Q: What does ωB97M-V//ωB97X-D3(BJ) give for the gas-phase dissociative ionization e⁻ + FeI(CO)2 → Fe(CO)2⁺ + I + 2 e⁻ (remark: not checked against measurements)?
A: The thermochemical threshold energy at 0 K is 9.31 eV.

Q: What does PBE0-D3(BJ)//ωB97X-D3(BJ) give for the NH⁻ + N dissociation channel of electron attachment to an isolated N2H molecule (parent molecule: diazenyl radical) (remark: not checked against measurements; the neutral has a lower form)?
A: The thermochemical threshold energy at 0 K is 5.81 eV.

Q: What does r2SCAN-D4//ωB97X-D3(BJ) give for the gas-phase EI fragmentation pathway MnO2Cl + e⁻ → MnO2 + Cl⁺ + 2e⁻ (remark: not checked against measurements; a ground state's spin is unsure)?
A: The thermochemical threshold energy at 0 K is 16.56 eV.

Task: estimate the CCSD(T)//ωB97X-D3(BJ) result for the electron-induced breakup of a free TeO2F2 molecule into structurally rearranged TeO2F⁺, a neutral fluorine atom and 2 outgoing electrons (remark: not checked against measurements).
Answer: thermochemical threshold energy at 0 K 13.59 eV

Task: estimate the PBE0-D3(BJ)//ωB97X-D3(BJ) result for the gas-phase dissociative electron attachment e⁻ + SiFCl2Br → SiFClBr⁻ + Cl (remark: not checked against measurements).
Answer: thermochemical threshold energy at 0 K 1.85 eV

Task: estimate the r2SCAN-D4//ωB97X-D3(BJ) result for the gas-phase dissociative electron attachment e⁻ + MnMe(CO)2 → Mn(CO)2⁻ + CH3 (remark: not checked against measurements; a ground state's spin is unsure).
Answer: thermochemical threshold energy at 0 K 0.88 eV

Q: What does CCSD(T)//ωB97X-D3(BJ) give for the gas-phase dissociative electron attachment e⁻ + CF3CF=CHF → CHF=CF + CF3⁻ (parent molecule: (Z)-1,2,3,3,3-pentafluoropropene) (remark: not checked against measurements)?
A: The thermochemical threshold energy at 0 K is 2.96 eV.

Task: estimate the B2GP-PLYP-D3(BJ)//ωB97X-D3(BJ) result for the gas-phase ion-pair formation e⁻ + Ta(NtBu)(NEtMe)2 → Ta(NtBu)(NEtMe)⁻ + NEtMe⁺ (rearranged) + e⁻ (remark: not checked against measurements).
Answer: thermochemical threshold energy at 0 K 8.62 eV